DFT results

* LaAg$_5$ (F-43m): PET-OMat-S (machine-learned potential) formation energy -0.20 eV/atom
* Rb$_2$NaTa$_3$O$_9$ (P-3m1): MACE-MPA-0+D3(BJ) (machine-learned potential) shear modulus (Hill average) 116.8 GPa, Young's modulus (Hill average) 289.7 GPa, elastic constant C11 337.2 GPa, elastic constant C12 101.8 GPa, elastic constant C13 120.5 GPa, elastic constant C33 314.0 GPa
* Cu$_2$CdSiS$_4$ (Pmn2$_1$): r²SCAN+D3(BJ)-ATM formation energy -0.70 eV/atom
* In$_5$PAs$_2$Sb$_2$ (Imm2): M06 calculated smallest direct gap 0.370 eV
* BaTiP$_2$O$_8$ (P-3m1): HSE12 volume 14.0 Å³/atom
* SrMgAg$_2$Al$_2$ (C2/m): HSE06 calculated band gap 0.00 eV
* Mg$_2$NiO$_3$ (Immm), -1% [100] uniaxial strain: PBEsol volume 9.1 Å³/atom
* Hg$_4$Cd$_3$Se$_2$Te$_5$ (R3m): PBEsol (remark: without LO-TO splitting) highest zone-center phonon 178 cm-1
* Pd$_2$InHf (P4/mmm), keeping the Pd$_2$InAl lattice: r2SCAN mean distance to the nearest neighbour 2.742 Å, mean distance from the Hf site to its 8 nearest neighbours 2.751 Å
* MgTlAs (P4/nmm): PBEsol elastic constant C11 72.12 GPa, elastic constant C12 30.54 GPa, elastic constant C13 27.45 GPa, elastic constant C33 55.97 GPa, elastic constant C44 -1.66 GPa
* Ta$_3$Nb$_3$As$_3$Sb$_2$P (C2), at p = 6 GPa: PET-MAD-S 1.6 (machine-learned potential) volume 17.8 Å³/atom
* L12 Pt$_3$Pd, keeping the Pt$_3$Ag lattice: HSE06 lowest optical phonon at the zone centre (negative if imaginary) 118.1 cm⁻¹
* Ba2La2AsP (Imma): r2SCAN (remark: without LO-TO splitting) highest zone-center phonon 187 cm-1
* Nb$_2$W (P-3m1): PBEsol density of states within about 0.4 eV of the Fermi level 0.931 states/eV per atom, highest zone-centre vibration of the computed cell 254.2 cm⁻¹
* Sc$_7$InN$_8$ (P4/mmm): PBEsol bulk modulus 207 GPa
* AlBP2 (Pmn21), +0.75% uniaxial strain along [100]: LC-ωPBE calculated band gap 5.90 eV